Crystal, System, Method, Remark, Overall energy of reaction per atom etched [eV]
α-AlF3(11-20) surface, "reaction Al* + 3 F* + 2 Al(CH3)3(g) → Al vacancy + 3 AlF(CH3)2(g) at a top Al atom (originally bonded to 5 F), 1.39 nm² surface cell", ωB97M-V//r2SCAN+rVV10, r2SCAN+rVV10 missed its lab check on which materials etch, 3.50
fluorine-terminated m-HfO2(-111) with a F surface density of 18.3 nm⁻², "reaction Hf* + 4 F* + Si(CH3)3(OCH3)(g) → Hf vacancy + HfF3(OCH3)(g) + SiF(CH3)3(g) at a top Hf atom (originally bonded to already come out onto the surface, 6.3 Å from its site, and has 6 F), restructured surface, 1.31 nm² supercell", HSE06-D3(BJ)//r2SCAN+rVV10, "r2SCAN+rVV10 missed its lab check on which materials etch; the surface has many rebuilt forms, and lower ones may exist; the surface is metastable, as it has a lower form", 2.45